DFT results

r2SCAN+rVV10 predicts that PdTe₅ (P2/m) has a calculated density of 7.22 g/cm^3, a formation energy with respect to competing phases of 29 meV per atom, an atomization energy per atom of 2.95 eV per atom and a N(EF) of 0.38 per eV per atom.